Calculated properties

BaVCoP2 (I-4m2) by MACE-MPA-0 (machine-learned potential) → ΔE_f -0.84 eV per atom
RbSnBi (P63mc) by r²SCAN+D3(BJ) → ΔE_f -0.35 eV per atom
MgHfPd2 (Fm-3m) by SevenNet-0 (machine-learned potential) → ΔE_f -0.72 eV per atom
Ge2H2Cl4 (P21/c) by rVV10 → ΔE_f -0.65 eV per atom
ZnIr2Ge (Fm-3m) by DFT (LDA) → ΔE_f -0.28 eV per atom
Cs6RbKAu4P4 (Cm) by DFT (LDA) (remark: doubtful: it includes the strain energy of another functional's geometry) → ΔE_f -0.50 eV per atom
Cd6SnSSe6 (R3m) by r²SCAN-L (remark: doubtful: it includes the strain energy of another functional's geometry) → ΔE_f -0.59 eV per atom
Pt5AlGe (P4/mmm) by DFT-r2SCAN → ΔE_f -0.60 eV per atom